Be15CrO16 in Cm, monoclinic was studied in r²SCAN, where its modulus of rigidity equals 138 GPa and its elastic modulus (E) equals 341 GPa.
Hf4CuSi4 in C2/m, monoclinic was studied in r²SCAN, where its modulus of rigidity equals 106 GPa and its elastic modulus (E) equals 260 GPa.
Within r²SCAN, Zr3GaC4 in Pm-3m is found to have a modulus of rigidity of 130 GPa and an elastic modulus (E) of 323 GPa.
Within r²SCAN, RaRuO3 in Pm-3m, cubic is found to have a modulus of rigidity of 96 GPa and an elastic modulus (E) of 241 GPa.